Computed values

HSE06 gives Bi_Ti (site 2 of 2) in N1 Te1 Ti3 (space group Cmcm) (1 in 18) a ΔE_sub of 3.77 eV.
r²SCAN predicts that Ru substituting for Fe in Co2FeAl (space group Fm-3m) (1 in 8) has a ΔE_sub of 0.60 eV.
PET-OMAD-S (machine-learned potential) predicts that Ba2 Ga1 Sn6 (space group Fm3̄m) (remark: without LO-TO splitting) has a highest phonon wavenumber at q = 0 (without LO–TO splitting) of 150 cm^-1.
PBEsol predicts that ScZrRuCo (space group P4mm) has a mean density of states in a window of roughly ±0.2 eV centred on EF of 0.442 states/eV per atom, an average Fermi velocity of 3.437 10⁵ m/s, a DOS spin polarization near EF of -4.86 %, a shear modulus (VRH average) of 69.81 GPa, a modulus of elasticity (Hill average) of 182.5 GPa and a c11 of 290.0 GPa.
B3LYP predicts that Au1 O1 Rb1 (space group I4/mmm) has a cell volume per atom of 25.9 Å³ per atom.
r²SCAN predicts that Vac_N⁰ (next to 3 Ti and 3 V) in Hf2 N5 Ti2 V1 (space group R3̄m) (40-atom cell) has an average outward breathing displacement of the defect's nearest neighbours of 0.079 Å and a maximum host-atom displacement Δr_max of 0.099 Å.
PBEsol predicts that Co1 Fe1 Pt2(010) (space group Cm) (4.0 Å film) has a calculated E_gap of 0.00 eV.
HSE06 gives V5Sb4 (space group I4/m) a calculated E_gap of 0.00 eV.